An O atom (bonded to Ti of the surface; accepting an H bond from N) of reacted O3 (split into HO2 (with H from the slab, on Ti) and O (on Ti)) on (111) surface of TiN with a full NH overlayer where the next nitrogen layer would lie (adsorption density 1.08 nm⁻²) was studied in r2SCAN+rVV10 (remark: an idealized termination; other products may be lower), where its adsorbate–surface O–Ti bond length equals 1.66 Å, its H-bond distance as acceptor, measured to the H on the donor N equals 1.85 Å and its z − z(top heavy atom of the adsorbate-free surface) equals 2.3 Å.